Formula & System & Theory & Remark & Enthalpy at 298 K relative to the separated reactants [kJ/mol] \\
\hline
intermediate of the gas-phase ligand exchange Ir(acac)(CO)2 + SiH2Cl2 → IrH(CO)2 + SiHCl2OC(CH3)(CHC(CH3)(O)) & singlet, whose only reacting bonds are the old Ir-O and the new Ir-H, off the path; acac: acetylacetonate & r2SCAN-D4//ωB97X-D3(BJ) & not checked against measurements & -48.0 \\